Calculated properties

At the HSE06@PBE level, ordered Rb0.5Li0.5TaO3 in Pmm2, No. 25 shows a calculated bandgap energy of 4.00 eV.